Task: estimate the DFT-r2SCAN result for an O atom (bonded to 4 In at 2.14 to 2.31 Å) in a-InGaZnO4 (low density, 5.24 g/cc) (defect-free, quenched sample 6) (remark: such values missed their lab check; a learned potential made the glass).
Answer: oxygen-17 quadrupolar coupling C_Q 3.09 MHz and η (EFG) 0.38